Calculated properties

Task: estimate the r2SCAN+rVV10 result for tetragonal ZnBeTe₂ (I-42d, no. 122) (temperature: 300).
Answer: lattice thermal conductivity in its best direction at 300 K by the Boltzmann equation in r2SCAN 17.17 W/(m K), mean lattice thermal conductivity with one isotope of each element at 300 K by the Boltzmann equation in r2SCAN 17.73 W/(m K), share of the heat-carrying phonons' scattering that is by four-phonon collisions at 300 K by the Boltzmann equation in r2SCAN 9.6 %, free path beyond which half of the heat is carried at 300 K by the Boltzmann equation in r2SCAN 201.8 nm, lattice thermal conductivity along a at 300 K by the Boltzmann equation in r2SCAN 17.17 W/(m K) and lattice thermal conductivity along b at 300 K by the Boltzmann equation in r2SCAN 17.17 W/(m K)

Task: estimate the r²SCAN result for cubic Cr₄GeSe₈ (F-43m, no. 216).
Answer: free path beyond which half of the heat is carried at 300 K by the Boltzmann equation in r2SCAN 126.6 nm and share of the heat-carrying phonons' scattering that is by four-phonon collisions at 300 K by the Boltzmann equation in r2SCAN 3.7 %

Task: estimate the r²SCAN result for trigonal K₂Cd₃GeAs₄ (P-3m1, no. 164).
Answer: density 4.84 g/cm³, energy above competing phases 21 meV/atom, cohesive energy 2.41 eV/atom and states at Fermi level 0.02 per eV per atom

Task: estimate the r²SCAN result for trigonal LiBa₂Sn₆ (P-3m1, no. 164).
Answer: shear modulus 18 GPa and Young's modulus 46 GPa

Task: estimate the r2SCAN+rVV10 result for orthorhombic La₃AlO₆ (Cmc2₁, no. 36).
Answer: hydrostatic piezoelectric coefficient 2.2 pC/N, least principal strain coefficient in a field along the polar axis -0.6 pC/N, largest piezoelectric shear coefficient 4.5 pC/N and largest coupling of a shear thickness vibration 0.6 %

Task: estimate the r2SCAN+rVV10 result for rhombohedral InSb₂Te₄ (R-3m, no. 166).
Answer: depth of a free layer's highest filled level below the vacuum's 4.64 eV, step in the vacuum level across a free layer 0.00 eV, calculated excess of a free layer's band gap over the crystal's 0.00 eV, net moment of a free layer 0 μB per nm² and exfoliation energy 21.8 meV/Å²

Q: What does r2SCANh give for tetragonal Pr₂Ti₂O₅S₂ (I4/mmm, no. 139)?
A: The formation energy is -3.19 eV/atom.

Task: estimate the r2SCAN+rVV10 result for the orthorhombic Gd₂ReC₂(010) surface (Pnma, no. 62).
Answer: work function 3.59 eV

Q: What does r2SCAN+D4 give for orthorhombic ScTe₅ (Cmcm, no. 63)?
A: The density is 5.57 g/cm³, the energy above competing phases is 61 meV/atom and the states at Fermi level is 0.26 per eV per atom.

Task: estimate the r²SCAN result for WC-type hafnium monosulfide.
Answer: shear modulus 101 GPa and Young's modulus 250 GPa

Q: What does Boltzmann equation in the hybrid HSE06 give for orthorhombic Ac₂MnO₅ (Pnma, no. 62) (temperature: 300) (remark: without scattering by spins)?
A: The mean lattice thermal conductivity at 300 K by the Boltzmann equation in HSE06 is 1.53 W/(m K), the lattice thermal conductivity in its worst direction at 300 K by the Boltzmann equation in HSE06 is 1.02 W/(m K) and the ratio of the best direction's lattice thermal conductivity to the worst's at 300 K by the Boltzmann equation in HSE06 is 2.17.

Task: estimate the Boltzmann equation in r2SCAN result for cubic CuCoMn₄S₈ (F-43m, no. 216).
Answer: share of the lattice thermal conductivity that is tunnelling between modes at 300 K by the Boltzmann equation in r2SCAN 4.00 % and mean width of the phonons, as a share of their frequency, at 300 K by the Boltzmann equation in r2SCAN 1.50 %

Task: estimate the r²SCAN result for cubic Ba₂GdReO₆ (Fm-3m, no. 225).
Answer: density 7.87 g/cm³, energy above competing phases -14 meV/atom, cohesive energy 6.14 eV/atom and states at Fermi level 0.40 per eV per atom

Task: estimate the DD-RSH-CAM with spin-orbit coupling result for AuSiP (R3m).
Answer: calculated band gap 1.23 eV

Q: What does r²SCAN give for Ti4GaN2 (Cmcm)?
A: The resistivity at 300 K is 36.0 μΩ cm.

Task: estimate the r²SCAN result for HfTi5C3 (C2/m).
Answer: width of the hyperbolic range of photon energy 0.00 eV, chroma C* 2, lightness L* 71, redness a* -2, yellowness b* -1 and least plasma energy over polarisations 3.00 eV

Q: What does r²SCAN give for tetragonal BaGdCuO₂(BO₃) (P4bm, no. 100) (remark: the magnetic order is undecided)?
A: The magnetic moment is 0.00 μB/atom.

Task: estimate the r²SCAN result for the (010) surface of Ca2GeO4 (Pnma).
Answer: surface energy 1.13 J/m2

Q: What does r²SCAN give for NaB6 (Pm-3m)?
A: The formation energy is -0.06 eV/atom.

Task: estimate the PBE0 result for tetragonal KSmMo₂O₈ (I-4, no. 82) (remark: 4f levels left out).
Answer: band gap by PBE0 5.49 eV

Q: What does Meep, on r2SCAN give for Co2MnSn (Fm-3m)?
A: The wire-grid extinction ratio at 365 nm is 28.2 dB and the wire-grid transmittance at 365 nm is 67 %.

Q: What does r²SCAN give for orthorhombic MgCd₂Se₃ (Imm2, no. 44)?
A: The magnetic moment is 0.00 μB/atom.

Task: estimate the HSE06 result for La2O2Te (P-3m1).
Answer: calculated least direct gap 2.17 eV

Q: What does r²SCAN give for YPt2In (P63/mmc)?
A: The volume is 20.2 Å³/atom.